Calculated properties

Q: What does DFT-HSE06 give for Bi(CO3)F (space group Fdd2) (remark: without LO-TO splitting)?
A: The highest-frequency Γ mode without LO–TO splitting is 1583 cm⁻¹.

Task: estimate the DFT-r2SCAN result for L10 NiZn (wavelength: 633, thickness: 10).
Answer: volume-normalized absorption cross-section of a small spherical particle in water, averaged over λ = 700–1350 nm 5.4 μm² per μm³ and imaginary part of the interband dielectric function averaged over 800–2500 nm 21.2

Q: What does r2SCAN+rVV10 give for monoclinic SbAsP2 (space group Cm, No. 8)?
A: The calculated Kane energy parameter of the lowest vertical band-to-band transition is 1.05 eV.

Q: What does DFT-PBEsol give for rhombohedral LiTi2B2H2 (space group R-3m, No. 166)?
A: The average volume per atom is 8.8 Å^3/atom.